Computed values

TiMoFe4 [F-43m]; r²SCAN; saturation magnetization: 1.40 T; spin polarisation at the Fermi level: 44 %
Ta6MoFe5 [Cmmm]; r²SCAN; saturation magnetization: 0.046 T; spin polarisation at the Fermi level: 23 %
ordered MnSe1.5S0.5 [P-3m1]; r2SCAN+rVV10; saturation magnetization: 0.58 T; spin polarisation at the Fermi level: 83 %
Co7Ir [Fm-3m]; r²SCAN; saturation magnetization: 1.80 T; spin polarisation at the Fermi level: -50 %
VNi6Ir [Amm2]; r²SCAN; saturation magnetization: 0.39 T; spin polarisation at the Fermi level: -67 %
Rb2UNp2Te6 [C2/m]; r2SCAN+rVV10; saturation magnetization: 0.26 T; spin polarisation at the Fermi level: 100 %
FrPuF6 [R-3]; r²SCAN; saturation magnetization: 0.22 T
ZnNiRhO4 [Imma]; r2SCAN+U; saturation magnetization: 0.16 T; spin polarisation at the Fermi level: 100 %
RbAmGeS4 [P21]; r2SCAN+rVV10; saturation magnetization: 0.38 T
Ni5Zn [P-62m]; r²SCAN; saturation magnetization: 0.47 T; spin polarisation at the Fermi level: -72 %
Ti2PdC [R3m]; r²SCAN; saturation magnetization: 0.086 T; spin polarisation at the Fermi level: 29 %
Ti3Fe8Ga [R3m]; r²SCAN; saturation magnetization: 1.07 T; spin polarisation at the Fermi level: 0.0 %
C6H14ClGdN10O7 [P-1]; r2SCAN+rVV10; saturation magnetization: 0.21 T
BaAg5S4 [P-1]; r2SCAN+rVV10; saturation magnetization: 0.035 T; spin polarisation at the Fermi level: -9 %
RbInNpCl6 [P4_2nm]; r2SCAN+rVV10; saturation magnetization: 0.11 T
Rb2CeCu3F12 [Cm]; r²SCAN; saturation magnetization: 0.040 T
MnPaGe2O8 [I-4m2]; r2SCAN+U; saturation magnetization: 0.32 T; spin polarisation at the Fermi level: 59 %
Ba3CaRh2O9 [C2/c]; r²SCAN; saturation magnetization: 0.21 T; spin polarisation at the Fermi level: -100 %
PdPt3 [Cmmm]; r²SCAN; saturation magnetization: 0.14 T; spin polarisation at the Fermi level: -15 %
PbTcO4 [P2_1/c]; r²SCAN; saturation magnetization: 0.13 T; spin polarisation at the Fermi level: 100 %
Ce8VS17 [C2/m]; r²SCAN; saturation magnetization: 0.059 T
Cs2Cu3SnF12 [R-3m]; r²SCAN; saturation magnetization: 0.039 T
CoNi5 [P-6m2]; r²SCAN; saturation magnetization: 1.02 T; spin polarisation at the Fermi level: -77 %
Ca2ZrNi9 [R-3m]; r²SCAN; saturation magnetization: 0.16 T; spin polarisation at the Fermi level: -30 %